GaYLi2 (space group Pmma) by GGA-PBE => net magnetic moment 0.00 μB per atom
Nb3F14 (space group C2/m) by r²SCAN => net magnetic moment 0.00 μB per atom
InBr (indium(I) bromide) (space group Fm-3m) by r²SCAN+rVV10 => net magnetic moment 0.00 μB per atom
Ba3Pb4Te7 (space group R3) by r²SCAN+rVV10 => net magnetic moment 0.00 μB per atom
SbSeI (antimony selenoiodide) (space group Pnma) by r²SCAN => net magnetic moment 0.00 μB per atom
ZrICl2 (space group Pmmn) by r²SCAN+rVV10 => net magnetic moment 0.00 μB per atom
CrAl2FeO6 (space group R3) by r²SCAN => net magnetic moment 0.20 μB per atom
AgI4Br5 (space group C2) by r²SCAN+rVV10 => net magnetic moment 0.00 μB per atom
Cs2CaVI6 (space group Fm-3m) by GGA-PBE => net magnetic moment 0.00 μB per atom
matlockite-type calcium fluorochloride by rev-vdW-DF2 => net magnetic moment 0.00 μB per atom
TiGdSi (space group P4/nmm) by r²SCAN => net magnetic moment 2.92 μB per atom
Fe2Ti2ScSi3 (space group Cmcm) by GGA-PBE => net magnetic moment 0.00 μB per atom
SiI2 (silicon diiodide) (space group P-1) by r²SCAN+D4 => net magnetic moment 0.00 μB per atom
WMg3N4 (space group Pmn21) by GGA-PBEsol => net magnetic moment 0.00 μB per atom
SrCaAg2P2 (space group P-3m1) by HSE => net magnetic moment 0.00 μB per atom
GeCl2F2 (space group P21/c) by r²SCAN+D4 => net magnetic moment 0.00 μB per atom
Rb2Te5 (space group Cmcm) by r²SCAN+rVV10 => net magnetic moment 0.00 μB per atom
KBOS (space group Cmc21) by GGA-PBE => net magnetic moment 0.00 μB per atom
KAuF4 (potassium tetrafluoroaurate) (space group I41/a) by GGA-PBE => net magnetic moment 0.00 μB per atom
FeCa2O4 (space group Cmce) by r²SCAN (remark: the magnetic order is undecided) => net magnetic moment 0.53 μB per atom
AcCeF6 (space group P21/m) by GGA-PBEsol (remark: the magnetic order is undecided) => net magnetic moment 0.12 μB per atom
LuHfC (space group P3m1) by r²SCAN => net magnetic moment 0.18 μB per atom
YBO3 (space group R32) by r²SCAN => net magnetic moment 0.00 μB per atom
Ni2MgLu6 (space group Immm) by r²SCAN => net magnetic moment 0.00 μB per atom
Hg2BaAg2O4 (space group P4/nbm) by GGA-PBE => net magnetic moment 0.00 μB per atom
RbLi2AlF6 (space group R-3c) by r²SCAN => net magnetic moment 0.00 μB per atom
PtZr5Mg2 (space group I4/mcm) by r²SCAN (remark: the magnetic order is undecided) => net magnetic moment 0.00 μB per atom
V2Be2Li3F13 (space group P312) by r²SCAN (remark: the magnetic order is undecided) => net magnetic moment 0.20 μB per atom
Sn3MnLi2O8 (space group P21/c) by r²SCAN+U => net magnetic moment 0.00 μB per atom
TiSi2S4Br3 (space group Imma) by r²SCAN (remark: the magnetic order is undecided) => net magnetic moment 0.01 μB per atom
KGeON (space group Pca21) by r²SCAN => net magnetic moment 0.00 μB per atom
EuSiP2O8 (space group P-3) by HSE => net magnetic moment 0.58 μB per atom